At the r2SCAN-D4/SMD//B3LYP-D4 level, Ga–N bond cleavage by aqueous HCl in [Ga(OH)$_3$–NH$_2$]⁻ (a cluster model of GaN in alkaline solution) (via initial addition of the incoming ligand to the metal, 1 M etchant as a preformed complex, 3 added explicit waters) (remark: this method missed its lab check; includes the metal's uptake of water; the metal may hold too few waters) shows a ΔG of the reactant complex vs. separated reactants (25 °C) of -104.1 kJ/mol, a G(TS1) − G(separated reactants) for Ga–Cl formation at 25 °C of -97.6 kJ/mol, a Gibbs free energy of the intermediate (bond intact, new non-water ligand on the metal) relative to the separated reactants at 25 °C of -103.9 kJ/mol, a Gibbs energy at 25 °C of the second transition state, where the gallium–nitrogen bond breaks, referenced to infinitely separated reactants of -72.9 kJ/mol and a relative Gibbs energy of the post-reaction complex (25 °C, separated reactants as zero) of -90.5 kJ/mol.

At the DLPNO-CCSD(T)/CBS//B3LYP-D4 plus ωB97M-V/SMD solvation level, the Si–C bond-breaking reaction of SiF$_3$-CH(SiH$_3$)$_2$ (a cluster modeling SiC or SiCO) with F⁻ in water (with 3 extra explicit water molecules and 1 M etchant, via an associative route) (remark: this method missed its lab check) shows a ΔG of the reactant complex vs. separated reactants (25 °C) of 38.9 kJ/mol, a Gibbs energy of the first transition state relative to the separated reactants (Si-F forms and Si-O forms, 25 °C) of 90.3 kJ/mol, a relative Gibbs energy of the intermediate adduct (25 °C, separated reactants taken as zero) of 9.8 kJ/mol, a G$_{rel}$(TS2) at 25 °C (Si–C bond rupture and H transfer, separated reactants = 0) of 111.4 kJ/mol and a relative Gibbs energy of the post-reaction complex (25 °C, separated reactants as zero) of -94.9 kJ/mol.

According to PBE0-D3(BJ)/SMD//B3LYP-D4, the Si–N bond-breaking reaction between H$_3$PO$_4$ and Si(OH)$_3$-N(SiH$_3$)$_2$ (silicon nitride in the cluster approximation) under aqueous conditions (with 3 extra explicit water molecules and 1 M etchant, via an associative route) (remark: this method missed its lab check) has a ΔG of the reactant complex vs. separated reactants (25 °C) of 22.2 kJ/mol, a G(TS1) − G(separated reactants) for Si–O formation at 25 °C of 73.6 kJ/mol, a relative Gibbs energy of the intermediate adduct (25 °C, separated reactants taken as zero) of 32.7 kJ/mol, a Gibbs energy at 25 °C of the second transition state, where the silicon–nitrogen bond breaks, referenced to infinitely separated reactants of 34.3 kJ/mol and a relative Gibbs energy of the post-reaction complex (25 °C, separated reactants as zero) of -7.8 kJ/mol.

At the PBE0-D3(BJ)/SMD//B3LYP-D4 level, the aqueous cleavage of the Si-Cl bond of Si(OSiH3)2(OH)-Cl (a cluster model of SiO2 with leftover Cl) by acid hydrolysis with H3O⁺ (with 3 extra explicit water molecules and 1 M etchant, via an associative route) (remark: this method missed its lab check; probably too high, as the hydronium must stay beside the bond) shows a ΔG of the reactant complex vs. separated reactants (25 °C) of 31.8 kJ/mol, a G(TS1) − G(separated reactants) for Si–O formation at 25 °C of 67.7 kJ/mol, a relative Gibbs energy of the intermediate adduct (25 °C, separated reactants taken as zero) of 58.8 kJ/mol, a ΔG‡ of the second TS (Si–Cl scission with H transfer, 25 °C) measured from the separated reactants of 69.5 kJ/mol and a relative Gibbs energy of the post-reaction complex (25 °C, separated reactants as zero) of 25.7 kJ/mol.

At the LC-ωPBE-D3(BJ)/SMD//B3LYP-D4 level, Si–O bond cleavage in Si(OH)$_2$F-OSiH$_3$ (a cluster model of SiO$_2$) by H$_2$PO$_4$⁻ in aqueous solution (with 3 extra explicit water molecules and 1 M etchant, via an associative route) (remark: this method missed its lab check) shows a ΔG of the reactant complex vs. separated reactants (25 °C) of 2.9 kJ/mol, a G(TS1) − G(separated reactants) for Si–O formation at 25 °C of 15.5 kJ/mol, a G$_{rel}$ of the 1st intermediate (adduct, T = 25 °C, referenced to separated reactants) of 3.5 kJ/mol, a relative free energy at 25 °C of the adduct formed as the second intermediate, with the sum of the isolated reactants set to zero of 41.2 kJ/mol, a G$_{rel}$ of the 3rd TS (Si-O bond-breaking step, T = 25 °C, zero at isolated reactants) of 46.3 kJ/mol and a relative Gibbs energy of the post-reaction complex (25 °C, separated reactants as zero) of 12.8 kJ/mol.

According to LC-ωPBE-D3(BJ)/SMD//B3LYP-D4, the oxidation of the Si–Si bond in the silicon cluster model SiH$_2$(OH)–SiH$_3$ by aqueous peracetic acid (stepwise oxidative pathway, 1 M etchant, 3 added explicit waters) (remark: this method missed its lab check) has a ΔG of the reactant complex vs. separated reactants (25 °C) of 18.3 kJ/mol, a relative Gibbs energy of the intermediate adduct (25 °C, separated reactants taken as zero) of 82.0 kJ/mol, a G(TS2) − G(separated reactants) at 25 °C (TS2: Si–O formation, Si–Si and O–O cleavage) of 101.8 kJ/mol and a relative Gibbs energy of the post-reaction complex (25 °C, separated reactants as zero) of -512.1 kJ/mol.

According to r2SCAN-D4/SMD//B3LYP-D4, the aqueous cleavage of the Ge-Te bond of GeH2(OH)-TeGeH3 (a cluster model of GeTe) by HBr (3 further explicit waters, etchant at 1 mol/L, its parts already together, direct path with no adduct) (remark: this method missed its lab check) has a ΔG of the reactant complex vs. separated reactants (25 °C) of 14.3 kJ/mol and a relative Gibbs energy of the post-reaction complex (25 °C, separated reactants as zero) of 53.7 kJ/mol.

At the ωB97M-V/SMD//B3LYP-D4 level, the aqueous cleavage of the Si-O bond of Si(OH)3-OAl(OH)3⁻ (a cluster model of a silicate of Al) by HF with H3O⁺ (3 more waters included explicitly, 1 mol dm⁻³ etchant with its components already associated, proceeds associatively) (remark: this method missed its lab check; includes the metal's uptake of water; the metal may hold too few waters; forms with a further bridge, which can be much lower, were left out) shows a ΔG of the reactant complex vs. separated reactants (25 °C) of -42.3 kJ/mol, a G(TS1) − G(separated reactants) for Si–F formation at 25 °C of 7.2 kJ/mol, a G$_{rel}$ of the 1st intermediate (adduct, T = 25 °C, referenced to separated reactants) of -2.4 kJ/mol, a relative free energy at 25 °C of the adduct formed as the second intermediate, with the sum of the isolated reactants set to zero of -23.7 kJ/mol, a ΔG(TS3, H transfer) vs. separated reactants at 25 °C of -0.3 kJ/mol and a ΔG(INT3, adduct) vs. separated reactants at 25 °C of -6.4 kJ/mol.

At the ωB97M-V/SMD//B3LYP-D4 level, H$_2$SO$_4$ attack on cluster-modeled low-k organosilicate (Si(CH$_3$)(OH)$_2$-OSiH$_3$) in water with Si-O bond rupture (3 more waters included explicitly, 1 mol dm⁻³ etchant with its components already associated, proceeds associatively) (remark: this method missed its lab check) shows a ΔG of the reactant complex vs. separated reactants (25 °C) of 11.4 kJ/mol, an activation free energy ΔG‡ from the isolated reactants to TS1 at 25 °C (H transfer with formation of the Si-O bond) of 60.4 kJ/mol, a relative Gibbs energy of the intermediate adduct (25 °C, separated reactants taken as zero) of 56.1 kJ/mol, a ΔG‡ of the second TS (Si–O scission with H transfer, 25 °C) measured from the separated reactants of 81.3 kJ/mol and a relative Gibbs energy of the post-reaction complex (25 °C, separated reactants as zero) of 33.7 kJ/mol.

According to ωB97M-V/C-PCM//B3LYP-D4, the aqueous cleavage of the Sn-O bond of Sn(CH3)(OH)2-OSn(OH)2CH3 (a cluster model of a tin-oxo resist) by water (extra explicit H2O: 3, medium: pure water, reaction: hydrolysis) (remark: this method missed its lab check; includes the metal's uptake of water; the metal may hold too few waters; forms with a further bridge, which can be much lower, were left out) has a ΔG of the reactant complex vs. separated reactants (25 °C) of 4.0 kJ/mol, a transition-state Gibbs energy with respect to the separated reactants (Sn–O scission, 25 °C) of 19.7 kJ/mol and a relative Gibbs energy of the post-reaction complex (25 °C, separated reactants as zero) of 12.2 kJ/mol.